Simulation summary

| formula | case | functional | remark | result |
|---|---|---|---|---|
| (0001)-oriented wurtzite Ga0.67Sc0.33N between short-circuited aluminum-terminated RuAl(001) electrodes | t = 8 cation planes, ordered alloy with the scarcer cation in zigzag chains, RuAl (CsCl structure) with in-plane lattice set to the film's, abrupt interfaces, single ferroelectric domain, plane index counted from the interface P is directed away from | r2SCAN+rVV10 | not checked against measurements | out-of-plane polar shift between the cation and anion sublattices at cation layer 7 0.57 Å; out-of-plane polar shift between the cation and anion sublattices at cation layer 8 0.60 Å |
| (0001)-oriented wurtzite Al0.86B0.14N between short-circuited tantalum-terminated TaN(111) electrodes | 8 cation planes, ordered alloy with zigzag chains of the minority cation, rock-salt TaN strained to the film, single domain, planes counted from the interface the polarization points away from | r2SCAN+rVV10 | not checked against measurements; an interface reacted | out-of-plane polar shift between the cation and anion sublattices at cation layer 7 0.56 Å; out-of-plane polar shift between the cation and anion sublattices at cation layer 8 0.53 Å |
| tetragonal-phase (P4mm) KNbO3(001) with NbO2-terminated SrNbO3(001) top and bottom contacts shorted together | 17 cation planes thick, ending in KO, cubic perovskite SrNbO3 strained to fit the film, started as one domain, polarity named as it started, planes counted from the interface that the polarization points away from | r2SCAN+rVV10 | not checked against measurements; the film split into two opposed domains, so its polarization and field are only means | out-of-plane polar shift between the cation and anion sublattices at cation layer 7 0.07 Å; out-of-plane polar shift between the cation and anion sublattices at cation layer 8 0.08 Å; out-of-plane polar shift between the cation and anion sublattices at cation layer 9 0.03 Å; out-of-plane polar shift between the cation and anion sublattices at cation layer 10 0.00 Å; out-of-plane polar shift between the cation and anion sublattices at cation layer 11 -0.03 Å; out-of-plane polar shift between the cation and anion sublattices at cation layer 12 -0.08 Å |
| IrAl(001)/KNbO3(001)/IrAl(001) capacitor (P4mm film, Ir-terminated electrodes) under short-circuit boundary conditions | thickness 16 cation planes, NbO2 at the lower interface and KO at the upper, CsCl-type IrAl electrodes at the film's in-plane lattice constant, abrupt interfaces, one domain, P↑ pointing at the top interface, planes counted from the bottom, the interface P points away from | r2SCAN+rVV10 | not checked against measurements; the electrode is strained by up to 6.1% | out-of-plane polar shift between the cation and anion sublattices at cation layer 7 0.14 Å; out-of-plane polar shift between the cation and anion sublattices at cation layer 8 0.09 Å; out-of-plane polar shift between the cation and anion sublattices at cation layer 9 0.14 Å; out-of-plane polar shift between the cation and anion sublattices at cation layer 10 0.09 Å; out-of-plane polar shift between the cation and anion sublattices at cation layer 11 0.14 Å; out-of-plane polar shift between the cation and anion sublattices at cation layer 12 0.08 Å |